Simulation summary

- cubic double perovskite ReFeBa$_2$O$_6$: r2SCAN theoretical E$_g$ 0.0 eV
- Zn3TeSe2 [Cc]: r2SCAN max. principal κ$_L$ (300 K, BTE, r2SCAN) 11.44 W/m-K